First-principles data

## TlInCuCl2Br2 (Cmcm)
GGA-PBEsol results
density: 5.769 g/cm³
mean distance to the nearest neighbour: 2.649 Å
lattice constant a: 6.647 Å
lattice constant b: 15.92 Å
lattice constant c: 6.673 Å
mean distance from Tl to its 9 nearest neighbours: 3.278 Å

## HfZr2Ir2Cu (C2/m)
r2SCAN meta-GGA results
density: 12.82 g/cm³
mean distance to the nearest neighbour: 2.818 Å
lattice constant a: 9.127 Å
lattice constant b: 6.678 Å
lattice constant c: 7.242 Å
β of the conventional cell: 108.3 °

## MgCu3O4 (Pm-3m)
r2SCAN meta-GGA results
density: 6.291 g/cm³
mean distance to the nearest neighbour: 2.096 Å
lattice constant a: 4.191 Å
mean distance from Mg to its 6 nearest neighbours: 2.096 Å
mean distance from Cu to its 6 nearest neighbours: 2.096 Å

## AlGaTeSe4 (I-4)
HSE06 hybrid DFT results
density: 4.742 g/cm³
mean distance to the nearest neighbour: 2.473 Å
lattice constant a: 7.686 Å
lattice constant c: 6.405 Å
mean distance from Al to its 4 nearest neighbours: 2.413 Å
mean distance from Ga to its 4 nearest neighbours: 2.428 Å

## TiPt3S3TeSe4 (Cm)
r²SCAN+D3(BJ) results
density: 7.607 g/cm³
mean distance to the nearest neighbour: 2.446 Å
lattice constant a: 23.17 Å
lattice constant b: 3.642 Å
lattice constant c: 6.194 Å
β of the conventional cell: 101.6 °

## ordered USi0.5Ge0.5O4 (I-4)
GGA-PBEsol results
density: 8.440 g/cm³
mean distance to the nearest neighbour: 1.817 Å
lattice constant a: 5.020 Å
lattice constant c: 11.01 Å
mean distance from Ge to its 4 nearest neighbours: 1.774 Å
mean distance from Si to its 4 nearest neighbours: 1.663 Å

## Mg3Zr2TaZn3Sn3 (P-1)
GGA-PBEsol results
density: 7.336 g/cm³
mean distance to the nearest neighbour: 2.924 Å
lattice constant a: 5.902 Å
lattice constant b: 5.936 Å
lattice constant c: 7.295 Å
mean distance from Zr to its 12 nearest neighbours: 2.989 Å

## Ni2Co4PdPt (Pm)
GGA-PBEsol results
density: 11.55 g/cm³
mean distance to the nearest neighbour: 2.451 Å
mean distance from Pd to its 12 nearest neighbours: 2.613 Å
mean distance from Pt to its 12 nearest neighbours: 2.610 Å

## zinc metagermanate (Ibam)
r2SCAN meta-GGA results
density: 4.651 g/cm³
mean distance to the nearest neighbour: 1.792 Å
lattice constant a: 9.467 Å
lattice constant b: 9.820 Å
lattice constant c: 5.715 Å
mean distance from Ge to its 4 nearest neighbours: 1.749 Å

## YAgSnPbS4 (P2/m)
r2SCAN meta-GGA results
density: 5.735 g/cm³
mean distance to the nearest neighbour: 2.809 Å
lattice constant a: 6.920 Å
lattice constant b: 4.041 Å
lattice constant c: 7.134 Å
β of the conventional cell: 109.1 °

## ordered In0.5Al0.5Se0.75Te0.25 (Pm)
r²SCAN+D3(BJ) results
density: 4.699 g/cm³
mean distance to the nearest neighbour: 2.510 Å
lattice constant a: 6.826 Å
lattice constant b: 3.923 Å
lattice constant c: 8.847 Å
β of the conventional cell: 104.9 °

## Ti2WCo3Al3 (Amm2)
GGA-PBEsol results
density: 7.338 g/cm³
mean distance to the nearest neighbour: 2.427 Å
lattice constant a: 3.974 Å
lattice constant b: 10.30 Å
lattice constant c: 5.942 Å
mean distance from Al to its 9 nearest neighbours: 2.540 Å

## Ta2Se5 (Pmmn)
HSE06+D3 results
density: 5.397 g/cm³
mean distance to the nearest neighbour: 2.372 Å
lattice constant a: 4.731 Å
lattice constant b: 15.14 Å
lattice constant c: 6.499 Å
mean distance from Ta to its 5 nearest neighbours: 2.503 Å

## Zn3Al3Ga2 (R-3m)
r2SCAN meta-GGA results
density: 5.487 g/cm³
mean distance to the nearest neighbour: 2.731 Å
lattice constant a: 5.812 Å
lattice constant c: 12.93 Å
mean distance from Ga to its 6 nearest neighbours: 2.731 Å
mean distance from Al to its 6 nearest neighbours: 2.731 Å

## TaMoRuCoRh4 (Amm2)
r2SCAN meta-GGA results
density: 12.76 g/cm³
mean distance to the nearest neighbour: 2.651 Å
lattice constant a: 4.329 Å
lattice constant b: 5.412 Å
lattice constant c: 9.426 Å
mean distance from Co to its 12 nearest neighbours: 2.683 Å

## Ca2LaAg2Al7 (R-3m)
r2SCAN meta-GGA results
density: 4.217 g/cm³
mean distance to the nearest neighbour: 2.852 Å
lattice constant a: 5.632 Å
lattice constant c: 26.82 Å
mean distance from Ca to its 16 nearest neighbours: 3.354 Å
mean distance from La to its 16 nearest neighbours: 3.458 Å

## ScPt4Au (F-43m)
r2SCAN meta-GGA results
density: 16.59 g/cm³
mean distance to the nearest neighbour: 2.772 Å
lattice constant a: 7.425 Å
mean distance from Pt to its 6 nearest neighbours: 2.625 Å

## Hf2TiSiGe (Pmc2_1)
r2SCAN meta-GGA results
density: 9.596 g/cm³
mean distance to the nearest neighbour: 2.605 Å
lattice constant a: 3.727 Å
lattice constant b: 6.857 Å
lattice constant c: 6.847 Å
mean distance from Si to its 9 nearest neighbours: 2.701 Å

## Ta5TiFe2 (P-4m2)
r2SCAN meta-GGA results
density: 13.96 g/cm³
mean distance to the nearest neighbour: 2.575 Å
lattice constant a: 5.044 Å
lattice constant c: 4.975 Å
mean distance from Ta to its 14 nearest neighbours: 2.917 Å
mean distance from Ti to its 14 nearest neighbours: 2.921 Å

## TaMoRu2Ni2Si6 (Cm)
r2SCAN meta-GGA results
density: 7.124 g/cm³
mean distance to the nearest neighbour: 2.410 Å
lattice constant a: 13.59 Å
lattice constant b: 3.917 Å
lattice constant c: 6.790 Å
β of the conventional cell: 99.50 °

## Ba2Cu2CoO2SeS (Cmmm)
GGA-PBEsol results
density: 6.578 g/cm³
mean distance to the nearest neighbour: 2.306 Å
lattice constant a: 5.503 Å
lattice constant b: 20.05 Å
lattice constant c: 5.525 Å
mean distance from S to its 4 nearest neighbours: 2.351 Å

## Cu3AgHf2P4 (Cm)
r2SCAN meta-GGA results
density: 8.089 g/cm³
mean distance to the nearest neighbour: 2.390 Å
lattice constant a: 14.20 Å
lattice constant b: 3.830 Å
lattice constant c: 6.650 Å
β of the conventional cell: 117.8 °

## V2Co5Ni (I4/mmm)
r2SCAN meta-GGA results
remark: doubtful
density: 8.716 g/cm³
mean distance to the nearest neighbour: 2.481 Å
lattice constant a: 4.961 Å
lattice constant c: 7.047 Å
mean distance from Co to its 12 nearest neighbours: 2.484 Å
mean distance from Ni to its 12 nearest neighbours: 2.484 Å

## Nb7WCo16 (P-43m)
r2SCAN meta-GGA results
density: 9.986 g/cm³
mean distance to the nearest neighbour: 2.476 Å
lattice constant a: 6.661 Å
mean distance from Nb to its 16 nearest neighbours: 2.796 Å
mean distance from W to its 16 nearest neighbours: 2.768 Å

## TiV7O16 (P1)
r2SCAN meta-GGA results
density: 4.455 g/cm³
mean distance to the nearest neighbour: 1.797 Å
lattice constant a: 5.098 Å
lattice constant b: 5.328 Å
lattice constant c: 9.064 Å
mean distance from Ti to its 6 nearest neighbours: 1.964 Å

## Ru5CoAl6 (Cmmm)
r2SCAN meta-GGA results
density: 7.745 g/cm³
mean distance to the nearest neighbour: 2.543 Å
lattice constant a: 4.183 Å
lattice constant b: 12.55 Å
lattice constant c: 5.931 Å
mean distance from Ru to its 8 nearest neighbours: 2.568 Å

## SnHgMg2S3Te (Imm2)
r2SCAN meta-GGA results
density: 5.203 g/cm³
mean distance to the nearest neighbour: 2.648 Å
lattice constant a: 5.385 Å
lattice constant b: 5.429 Å
lattice constant c: 25.84 Å
mean distance from Hg to its 4 nearest neighbours: 2.815 Å

## In10N2AsP3Sb4 (Pm)
GGA-PBEsol results
density: 5.639 g/cm³
mean distance to the nearest neighbour: 2.508 Å
lattice constant a: 7.286 Å
lattice constant b: 4.213 Å
lattice constant c: 17.73 Å
β of the conventional cell: 97.83 °

## ordered Zr0.5Ti0.5SnSe4 (P2)
r²SCAN+D3(BJ) results
density: 5.493 g/cm³
mean distance to the nearest neighbour: 2.609 Å
lattice constant a: 6.190 Å
lattice constant b: 7.584 Å
lattice constant c: 6.493 Å
β of the conventional cell: 90.83 °

## Li2YLuS4 (I-4m2)
GGA-PBEsol results
density: 4.362 g/cm³
mean distance to the nearest neighbour: 2.656 Å
lattice constant a: 5.330 Å
lattice constant c: 10.88 Å
mean distance from Lu to its 6 nearest neighbours: 2.657 Å
mean distance from Y to its 6 nearest neighbours: 2.677 Å

## Nb3GaN (Cmcm)
r2SCAN meta-GGA results
density: 8.294 g/cm³
mean distance to the nearest neighbour: 2.270 Å
lattice constant a: 3.300 Å
lattice constant b: 10.56 Å
lattice constant c: 8.327 Å
mean distance from Nb to its 2 nearest neighbours: 2.186 Å

## ordered Mg0.4Zn0.1Cd0.5Se0.8Te0.2 (Cm)
GGA-PBEsol results
density: 4.761 g/cm³
mean distance to the nearest neighbour: 2.589 Å
lattice constant a: 35.25 Å
lattice constant b: 4.297 Å
lattice constant c: 7.440 Å
β of the conventional cell: 94.04 °